DFT results

Calculations on tetragonal YZnIn5 (P4/mmm) with r2SCAN meta-GGA yield a resistivity ρ at 300 K of 22 μΩ cm.
Calculations on rhombohedral LaScPS (R3m) (at the lattice parameters of LaYPS) with r2SCAN meta-GGA yield a resistivity ρ at 300 K of 26 μΩ cm.
Calculations on Zn3Ru (P63/mmc) with r2SCAN meta-GGA yield a resistivity ρ at 300 K of 24 μΩ cm.
Calculations on Zr2CAs (R3m) (on the lattice of Ti2CAs) with DFT (PBEsol) yield a resistivity ρ at 300 K of 19 μΩ cm.